Q: What does r2SCAN+rVV10 give for Cs4BeBi2 (R-3m)?
A: The calculated density is 4.44 g/cm^3 and the cohesion energy is 2.16 eV atom⁻¹.

Task: estimate the r2SCAN result for the (11$\bar{2}$0) 24R-SiC surface.
Answer: ionization potential 5.55 eV
In experiments on SiC (cubic, F-43m), the ionisation energy is 7 eV (photoemission threshold).